DFT results

[DD-r2SCANH with spin-orbit coupling] lead lutetium indium sulfide PbLuInS₄ (space group Pnma, no. 62): calculated E_gap = 2.29 eV
[hybrid DFT (HSE06)] InPbPSe (space group P3m1): calculated E_gap = 0.71 eV
[DFT (r2SCAN)] SiS2-type beryllium chloride: magnetic moment = 0.00 μB/atom
[DFT (r2SCAN)] strontium palladium carbide Sr₂PdC₃ (space group P2/m, no. 10): V/N = 16.9 Å3/atom